Computed values

the decomposition of surface-bound CH3C(CH)O to surface-bound CH3C(C)O and hydrogen adatom on Mo(110) was studied in harmonic transition-state theory on rev-vdW-DF2 (remark: this method missed its lab check on barriers), where its log10(kf/s⁻¹) at 200 °C equals 6.7, its log10(kf/s⁻¹) at 300 °C equals 7.8, its log10(kf/s⁻¹) at 400 °C equals 8.6 and its log10 of the reverse rate coefficient in s⁻¹ per surface site at 300 °C, for unit coverages of the reacting species equals 4.3.
the surface reaction NH2_ads + O_ads → NH_ads + OH_ads on Si-terminated NiSi2(111) was studied in harmonic transition-state theory on r²SCAN+rVV10//rev-vdW-DF2 (remark: the same calculation in rev-vdW-DF2 missed its lab check on barriers), where its log10 of the forward rate constant in site⁻¹ s⁻¹ at 200 °C and unit coverages equals 9.5, its log10 of the forward rate constant in site⁻¹ s⁻¹ at 300 °C and unit coverages equals 9.7, its log10 of the forward rate constant in site⁻¹ s⁻¹ at 400 °C and unit coverages equals 9.9 and its log10 of the reverse rate coefficient in s⁻¹ per surface site at 300 °C, for unit coverages of the reacting species equals 12.4.
AlH(CH3)2F* + TiF3* → Ti(CH3)F3* + AlH(CH3)F* on Al3Ti(110) (Al termination) was studied in harmonic transition-state theory on RPBE//rev-vdW-DF2, where its log10 of the forward rate constant in site⁻¹ s⁻¹ at 200 °C and unit coverages equals 3.5, its log10 of the forward rate constant in site⁻¹ s⁻¹ at 300 °C and unit coverages equals 4.9, its log10 of the forward rate constant in site⁻¹ s⁻¹ at 400 °C and unit coverages equals 5.8 and its log10 of the reverse rate coefficient in s⁻¹ per surface site at 300 °C, for unit coverages of the reacting species equals 3.2.
Within harmonic transition-state theory on RPBE//rev-vdW-DF2, the surface reaction PF3* → PF2* + F* on the Si-terminated IrSi(011) surface (axes b < a < c) is found to have a log10(kf/s⁻¹) at 200 °C of 7.2, a log10(kf/s⁻¹) at 300 °C of 8.0, a log10(kf/s⁻¹) at 400 °C of 8.6, a log10 of the reverse rate coefficient in s⁻¹ per surface site at 300 °C, for unit coverages of the reacting species of -2.1 and a log10 of the reaction probability per gas-surface collision at 300 °C of -3.2.
Within harmonic transition-state theory on rev-vdW-DF2, the reaction CHCC* → CH* + C2* on Mo/Si-terminated tetragonal MoSi2(110) (remark: this method missed its lab check on barriers; the saddle has no imaginary mode on a rigid slab; a much lower path may exist) is found to have a log10(kf/s⁻¹) at 200 °C of -0.6, a log10(kf/s⁻¹) at 300 °C of 1.6, a log10(kf/s⁻¹) at 400 °C of 3.2 and a log10 of the reverse rate coefficient in s⁻¹ per surface site at 300 °C, for unit coverages of the reacting species of -6.2.
the reaction Rh(acac)(cod)* → Rh(acac)* + cod* on Rh(111) precovered with 2.5 CH3 per nm² (1.57 nm² cell, acac: acetylacetonate, cod: 1,5-cyclooctadiene) was studied in harmonic transition-state theory on RPBE//rev-vdW-DF2 (remark: the layer rearranges into a higher form than its reference, and a lower one may exist; the search may have missed a lower arrangement of the layer; DFT didn't follow the whole path; may be too fast, as any rise to the separated fragments isn't counted; the reactant is unbound in this method, so this means little), where its log10(kf/s⁻¹) at 200 °C equals -6.0, its log10(kf/s⁻¹) at 300 °C equals -2.4 and its log10(kf/s⁻¹) at 400 °C equals 0.0.
Within harmonic transition-state theory on optB88-vdW//rev-vdW-DF2, the reaction NH3* + I* → NH2* + HI* on the Ni/Si-terminated NiSi(111) surface (remark: the same calculation in rev-vdW-DF2 missed its lab check on barriers) is found to have a log10 of the forward rate constant in site⁻¹ s⁻¹ at 200 °C and unit coverages of 0.8, a log10 of the forward rate constant in site⁻¹ s⁻¹ at 300 °C and unit coverages of 3.2, a log10 of the forward rate constant in site⁻¹ s⁻¹ at 400 °C and unit coverages of 4.9 and a log10 of the reverse rate coefficient in s⁻¹ per surface site at 300 °C, for unit coverages of the reacting species of 12.3.
the reaction Co(tmeda)Cl2* + SiCl3* → Co(tmeda)Cl* + SiCl4* on Co/Si-terminated CoSi(100) (tmeda: tetramethylethylenediamine) was studied in harmonic transition-state theory on r²SCAN+rVV10//rev-vdW-DF2 (remark: the same calculation in rev-vdW-DF2 missed its lab check on barriers; the energy of spin polarization is rev-vdW-DF2's; the saddle has no imaginary mode on a rigid slab; may be too high, as its change with spin is borrowed; the barrier may be far too high, as the path may not begin at the reactant's lowest pose; the slab's lower magnetic state isn't used), where its log10 of the forward rate constant in site⁻¹ s⁻¹ at 200 °C and unit coverages equals -10.5, its log10 of the forward rate constant in site⁻¹ s⁻¹ at 300 °C and unit coverages equals -6.2 and its log10 of the forward rate constant in site⁻¹ s⁻¹ at 400 °C and unit coverages equals -3.2.
Within harmonic transition-state theory on optB88-vdW//rev-vdW-DF2, the decomposition of surface-bound CH3N(CH2)CH2O to surface-bound CH3N(CH2)CH2 and oxygen adatom on Cu(111) (remark: the same calculation in rev-vdW-DF2 missed its lab check on barriers; no saddle was found on the path) is found to have a log10(kf/s⁻¹) at 200 °C of 8.0, a log10(kf/s⁻¹) at 300 °C of 9.0, a log10(kf/s⁻¹) at 400 °C of 9.8 and a log10 of the reverse rate coefficient in s⁻¹ per surface site at 300 °C, for unit coverages of the reacting species of 13.1.
the dissociation of adsorbed CHNH2 into adsorbed CNH2 and H on the N/Ti-terminated TiN(100) surface was studied in harmonic transition-state theory on rev-vdW-DF2 (remark: this method missed its lab check on barriers), where its log10(kf/s⁻¹) at 200 °C equals 1.0, its log10(kf/s⁻¹) at 300 °C equals 3.2, its log10(kf/s⁻¹) at 400 °C equals 4.8 and its log10 of the reverse rate coefficient in s⁻¹ per surface site at 300 °C, for unit coverages of the reacting species equals 12.1.
Within harmonic transition-state theory on RPBE//rev-vdW-DF2, the reaction RhF* + H* → Rh* + HF* on Si-terminated MnP-type RhSi(011) (axes b < a < c) (remark: a bond is so stretched that an adsorbate may be little more than its pieces; the saddle is only one stage's, and another may be higher; the barrier may be far too high, as the path may not begin at the reactant's lowest pose; the path may not begin at the reactant's pose; DFT didn't follow the whole path) is found to have a log10 of the forward rate constant in site⁻¹ s⁻¹ at 200 °C and unit coverages of -0.4, a log10 of the forward rate constant in site⁻¹ s⁻¹ at 300 °C and unit coverages of 1.9 and a log10 of the forward rate constant in site⁻¹ s⁻¹ at 400 °C and unit coverages of 3.6.
Within harmonic transition-state theory on RPBE//rev-vdW-DF2, cleavage of hydrogen from surface-bound CHNH2, with CHNH and H both staying adsorbed, on Mo3Si(110) terminated by silicon is found to have a log10(kf/s⁻¹) at 200 °C of 2.4, a log10(kf/s⁻¹) at 300 °C of 4.3, a log10(kf/s⁻¹) at 400 °C of 5.7 and a log10 of the reverse rate coefficient in s⁻¹ per surface site at 300 °C, for unit coverages of the reacting species of 7.3.